Computed values

r2SCAN+rVV10 run on hexagonal Li1 Nb1 S1 Se1 (0001) [P6_3mc] (remark: may be polar) finished: surface energy = 1.19 J/m²
r²SCAN run on Cu2ZnSiSe2S2 [C2], (100) surface (remark: may be polar) finished: surface energy = 1.13 J/m²
r²SCAN run on Ta2Nb3C4 [C2/m], (201) surface finished: surface energy = 2.21 J/m²
r²SCAN run on rhombohedral C2 Ta1 Zr1 (10-14) [R-3m] finished: surface energy = 1.67 J/m²
r²SCAN run on tetragonal Si2 Ta3 (112) [I-42m] finished: surface energy = 2.37 J/m²
r2SCAN+rVV10 run on orthorhombic Te3 V1 (010) [Cmcm] finished: surface energy = 0.23 J/m²
r2SCAN+rVV10 run on Li2AgAs [Cmcm], (111) surface finished: surface energy = 0.67 J/m²
r²SCAN run on orthorhombic Ga3 Ni2 Pt1 (013) [P2_12_12_1], no spin finished: surface energy = 1.56 J/m²
r²SCAN run on hexagonal Al6 Nb3 Sc4 Zr1 (10-10) [P6mm] finished: surface energy = 1.85 J/m²
r2SCAN+rVV10 run on Cs3SbO [P-4m2], (210) surface (remark: may be polar) finished: surface energy = 0.31 J/m²
r²SCAN run on hexagonal Be1 N2 W1 (20-21) [P6_3mc] (remark: may be polar) finished: surface energy = 2.64 J/m²
r2SCAN+rVV10 run on Cs6TaO4 [C2221], (001) surface (remark: perhaps lowered by a distortion) finished: surface energy = 0.10 J/m²
r2SCAN+rVV10 run on monoclinic Cd12 Hg5 Pb1 S12 Se6 (131) [Cm] finished: surface energy = 0.41 J/m²
r²SCAN run on tetragonal Al4 Fe3 Mn1 (110) [P4/mmm] finished: surface energy = 1.83 J/m²
PBEsol run on orthorhombic Mo2 N3 (021) [Cmcm] finished: surface energy = 1.55 J/m²
r²SCAN run on cubic Mn1 Ru2 Ta1 (331) [Fm-3m] finished: surface energy = 2.81 J/m²